Computed values

NH2O⁻-induced Si–Si bond breaking in water at a SiHF-Si edge position of the H-passivated Si10 cage mimicking Si(100), 3 additional explicit H₂O, etchant at 1 mol L⁻¹, associative reaction path; ωB97M-V/C-PCM//B3LYP-D4 (remark: this method missed its lab check); Gibbs free energy of the fourth transition state (H transfer) relative to the separated reactants at 25 °C: -22.9 kJ/mol; relative Gibbs energy of the post-reaction complex (25 °C, separated reactants as zero): -131.0 kJ/mol
aqueous-phase reaction of H3PO4, aided by H3O⁺, with the silicon nitride model compound Si(NH2)2(OH)-N(SiH3)2 to break the Si–N bond, 3 additional explicit water molecules, 1 M preassociated etchant, associative pathway; PBE0-D3(BJ)/SMD//B3LYP-D4 (remark: this method missed its lab check); Gibbs free energy of the fourth transition state (H transfer) relative to the separated reactants at 25 °C: -34.4 kJ/mol; Gibbs free energy change from the separated reactants to the fourth intermediate (an adduct) at 25 °C: -71.0 kJ/mol; Gibbs free energy of the fifth transition state (Si–N bond cleavage) relative to the separated reactants at 25 °C: -52.7 kJ/mol; relative Gibbs energy of the post-reaction complex (25 °C, separated reactants as zero): -111.8 kJ/mol
the aqueous cleavage of the Si-N bond of SiF3-N(SiH3)2 (a cluster model of silicon nitride) by acid hydrolysis with H3O⁺, 2 further explicit waters, etchant at 1 mol/L, associative path; ωB97M-V/SMD//B3LYP-D4 (remark: this method missed its lab check); Gibbs free energy of the fourth transition state (Si-N bond cleavage) relative to the separated reactants at 25 °C: 39.5 kJ/mol; relative Gibbs energy of the post-reaction complex (25 °C, separated reactants as zero): -6.8 kJ/mol
the aqueous cleavage of the Si-N bond of Si(NH2)2(OH)-NH2 (a cluster model of silicon nitride) by HF with H3PO4, 3 further explicit waters, etchant at 1 mol/L, its parts already together, associative path; LC-ωPBE-D3(BJ)/SMD//B3LYP-D4 (remark: this method missed its lab check); ΔG (separated reactants → TS4, Si–O bond forms, T = 25 °C): -61.8 kJ/mol; G_rel of the 5th intermediate (adduct, T = 25 °C, referenced to separated reactants): -107.6 kJ/mol; Gibbs free energy of intermediate 6 (adduct) relative to the separated reactants at 25 °C: -144.6 kJ/mol; relative free energy of TS6 (Si-N scission, 25 °C, isolated reactants = 0): -102.5 kJ/mol; relative Gibbs energy of the post-reaction complex (25 °C, separated reactants as zero): -142.8 kJ/mol
the aqueous cleavage of the Si-O bond of Si(OH)2-O in the ring Si(OH)2O(SiH2O)3 (a cluster model of SiO2) by HF, 3 further explicit waters, etchant at 1 mol/L, associative path; PBE0-D3(BJ)/SMD//B3LYP-D4 (remark: this method missed its lab check); Gibbs free energy of the fourth transition state (Si-O bond cleavage) relative to the separated reactants at 25 °C: 50.1 kJ/mol
aqueous-phase reaction of NH2O⁻ with SiF3-SiH3 (Si cluster model) that breaks the Si-Si bond, 3 additional explicit H₂O, etchant at 1 mol L⁻¹, associative reaction path; ωB97M-V/C-PCM//B3LYP-D4 (remark: this method missed its lab check); ΔG (separated reactants → TS4, Si–O bond forms, T = 25 °C): -49.8 kJ/mol; Gibbs free energy change from the separated reactants to the fourth intermediate (an adduct) at 25 °C: -72.6 kJ/mol; Gibbs energy of the fifth transition state relative to the separated reactants (Si-Si breaks, 25 °C): -45.3 kJ/mol; Gibbs energy of the fifth intermediate relative to the separated reactants (with the bond broken and a new group on the center, 25 °C): -71.8 kJ/mol; ΔG of the sixth saddle point relative to separated reactants, transfer of H, 25 °C: -69.1 kJ/mol; relative Gibbs energy of the post-reaction complex (25 °C, separated reactants as zero): -185.6 kJ/mol
Si-O bond-breaking step in wet etching of SiO2 (modeled by the SiF3-OSi(OH)3 cluster) by liquid water, 4 additional explicit water molecules, pure water, associative mechanism; ωB97M-V/C-PCM//B3LYP-D4 (remark: this method missed its lab check); Gibbs free energy of the fourth transition state (Si-O bond cleavage) relative to the separated reactants at 25 °C: 40.8 kJ/mol; relative Gibbs energy of the post-reaction complex (25 °C, separated reactants as zero): 32.4 kJ/mol
aqueous cleavage of the Hf-O bond in Hf(OH)3-OZr(OH)3 (cluster model of doped or mixed HfO2) by H2O2 with its O-O bond intact, with 3 extra explicit water molecules and 1 M etchant, route where the new group first attaches to the metal; PBE0-D3(BJ)/SMD//B3LYP-D4 (remark: this method missed its lab check; includes the metal's uptake of water; the metal may hold too few waters; forms with a further bridge, which can be much lower, were left out); free-energy change at 25 °C on going from the separated reactants to the fourth transition state (in which Hf–O breaks and H is transferred): -34.8 kJ/mol; relative Gibbs energy of the post-reaction complex (25 °C, separated reactants as zero): -56.3 kJ/mol
breaking of the Si-O bond in a cluster model of SiO2, SiF3-OSiH3, on reaction with F⁻ in the aqueous phase, associative path, 1 extra explicit water, 1 M etchant; PBE0-D3(BJ)/SMD//B3LYP-D4 (remark: this method missed its lab check; with so few waters the separated reactants lie too high, so the etchant seems too reactive); Gibbs free energy of the fourth transition state (Si-O bond cleavage) relative to the separated reactants at 25 °C: -22.9 kJ/mol; relative Gibbs energy of the post-reaction complex (25 °C, separated reactants as zero): -59.9 kJ/mol
H3PO4 attack on a Sn(OH)3-OSn(OH)3 cluster representing SnO2 with Sn–O bond rupture in aqueous medium, no extra explicit H2O, [etchant] = 1 M, pathway where the new group coordinates to the metal first; r2SCAN-D4/SMD//B3LYP-D4 (remark: this method missed its lab check; in ωB97M-V/SMD it lies below a neighboring minimum, so is no barrier from that side; includes the metal's uptake of water; the metal may hold too few waters; forms with a further bridge, which can be much lower, were left out); Gibbs free energy of the fourth transition state (Sn-O bond cleavage) relative to the separated reactants at 25 °C: -16.8 kJ/mol
H3O⁺-promoted hydrolysis of the Si–O bond in the Ga silicate model cluster SiF3-OGa(OH)2(H2O) in water, 3 additional explicit H₂O, etchant at 1 mol L⁻¹, associative reaction path; ωB97M-V/C-PCM//B3LYP-D4 (remark: this method missed its lab check; includes the metal's uptake of water; the metal may hold too few waters; forms with a further bridge, which can be much lower, were left out); free-energy change at 25 °C on going from the separated reactants to the fourth transition state (in which Si–O breaks and H is transferred): 12.9 kJ/mol; relative Gibbs energy of the post-reaction complex (25 °C, separated reactants as zero): -6.6 kJ/mol
acidic Si–O hydrolysis by H3O⁺(aq) in borosilicate glass modeled as the SiF3–OB(OH)2 cluster, 3 additional explicit H₂O, etchant at 1 mol L⁻¹, associative reaction path; ωB97M-V/SMD//B3LYP-D4 (remark: this method missed its lab check; probably too high, as the hydronium must stay beside the bond); Gibbs free energy of the fourth transition state (Si-O bond cleavage) relative to the separated reactants at 25 °C: 57.7 kJ/mol
the aqueous cleavage of the Si-O bond of Si(OH)3-OHf(OH)3 (a cluster model of a silicate of Hf) by H3PO4, 3 further explicit waters, etchant at 1 mol/L, associative path; r2SCAN-D4/SMD//B3LYP-D4 (remark: this method missed its lab check; includes the metal's uptake of water; the metal may hold too few waters; forms with a further bridge, which can be much lower, were left out); Gibbs free energy of the fourth transition state (Si-O bond cleavage) relative to the separated reactants at 25 °C: 0.9 kJ/mol
aqueous hydrolytic cleavage of the Si-O bond of SiF3-OSi(OH)3 (SiO2 cluster model) with acetic acid assistance, 3 additional explicit H₂O, etchant at 1 mol L⁻¹, associative reaction path; ωB97M-V/SMD//B3LYP-D4 (remark: this method missed its lab check); Gibbs free energy of the fourth transition state (Si-O bond cleavage) relative to the separated reactants at 25 °C: 33.8 kJ/mol; relative Gibbs energy of the post-reaction complex (25 °C, separated reactants as zero): 22.1 kJ/mol
the aqueous cleavage of the Si-O bond of SiF3-OAl(OH)3⁻ (a cluster model of a silicate of Al) by HF with H3O⁺, 3 further explicit waters, etchant at 1 mol/L, its parts already together, associative path; r2SCAN-D4/SMD//B3LYP-D4 (remark: this method missed its lab check; in ωB97M-V/SMD it lies below a neighboring minimum, so is no barrier from that side; includes the metal's uptake of water; the metal may hold too few waters; forms with a further bridge, which can be much lower, were left out); Gibbs free energy of the fourth transition state (H transfer) relative to the separated reactants at 25 °C: -50.5 kJ/mol
aqueous cleavage of the Si-O bond of SiF-O at a corner of the prism Si6O9, on the edge between its two triangles, whose other corners bear H (a cluster model of SiO2) by acid hydrolysis with H3O⁺, 3 additional explicit H₂O, etchant at 1 mol L⁻¹, associative reaction path; ωB97M-V/C-PCM//B3LYP-D4 (remark: this method missed its lab check; a structure keeps a stray imaginary mode; probably too high, as the hydronium must stay beside the bond); Gibbs free energy of the fourth transition state (Si-O bond cleavage) relative to the separated reactants at 25 °C: 110.8 kJ/mol
reaction of the H2F3⁻ anion with Si(CH3)2(NH2)–NHSiH3 (model compound for SiCN) that cleaves the Si–N linkage in water, 3 additional explicit H₂O, etchant at 1 mol L⁻¹, associative reaction path; PBE0-D3(BJ)/SMD//B3LYP-D4 (remark: this method missed its lab check; in ωB97M-V/SMD it lies below a neighboring minimum, so is no barrier from that side); Gibbs free energy of the fourth transition state (Si-N bond cleavage) relative to the separated reactants at 25 °C: -3.7 kJ/mol
aqueous-phase reaction of HF2⁻ with SiH2(SiH3)-SiH3 (Si cluster model) that breaks the Si-Si bond, 6 additional explicit H₂O, etchant at 1 mol L⁻¹, associative reaction path; r2SCAN-D4/SMD//B3LYP-D4 (remark: this method missed its lab check; in ωB97M-V/SMD it lies below a neighboring minimum, so is no barrier from that side); relative Gibbs energy of TS4 (2 H transfers, 25 °C, separated reactants taken as zero): 101.9 kJ/mol
reaction of the HF2⁻ anion with SiF3–NHCH3 (model compound for SiCN) that cleaves the Si–N linkage in water, 3 additional explicit H₂O, etchant at 1 mol L⁻¹, associative reaction path; LC-ωPBE-D3(BJ)/SMD//B3LYP-D4 (remark: this method missed its lab check); Gibbs free energy of the fourth transition state (Si-N bond cleavage) relative to the separated reactants at 25 °C: -42.1 kJ/mol; relative Gibbs energy of the post-reaction complex (25 °C, separated reactants as zero): -106.5 kJ/mol
wet H3PO4 etch of the Si-O bond in Si(OH)3-OSi(CH3)3, a cluster representing a silylated oxide or low-k film, 3 additional explicit H₂O, etchant at 1 mol L⁻¹, associative reaction path; ωB97M-V/C-PCM//B3LYP-D4 (remark: this method missed its lab check); Gibbs free energy of the fourth transition state (H transfer) relative to the separated reactants at 25 °C: 80.9 kJ/mol; Gibbs free energy change from the separated reactants to the fourth intermediate (an adduct) at 25 °C: 71.5 kJ/mol; relative Gibbs energy of the post-reaction complex (25 °C, separated reactants as zero): 28.5 kJ/mol
the aqueous cleavage of the Si-C bond of SiF3-C(SiH3)3 (a cluster model of SiC or SiCO) by HF2⁻, 3 further explicit waters, etchant at 1 mol/L, associative path; r2SCAN-D4/SMD//B3LYP-D4 (remark: this method missed its lab check; in ωB97M-V/SMD it lies below a neighboring minimum, so is no barrier from that side); relative Gibbs energy of TS4 (2 H transfers, 25 °C, separated reactants taken as zero): 55.0 kJ/mol
bond-breaking attack by aqueous H2O2, whose O–O bond stays intact, on the Ge–O bond of the Ge-silicate model cluster GeF3–OSi(OH)3, 3 additional explicit H₂O, etchant at 1 mol L⁻¹, associative reaction path; r2SCAN-D4/SMD//B3LYP-D4 (remark: this method missed its lab check); Gibbs free energy of the fourth transition state (Ge-O bond cleavage) relative to the separated reactants at 25 °C: -12.3 kJ/mol; relative Gibbs energy of the post-reaction complex (25 °C, separated reactants as zero): -19.5 kJ/mol
Si(OH)2F-OH(aq) hydrolysis via Si–O scission, 3 additional explicit water molecules, pure water, associative mechanism; r2SCAN-D4/SMD//B3LYP-D4 (remark: this method missed its lab check); Gibbs free energy of the fourth transition state (Si-O bond cleavage) relative to the separated reactants at 25 °C: 32.5 kJ/mol; relative Gibbs energy of the post-reaction complex (25 °C, separated reactants as zero): -0.2 kJ/mol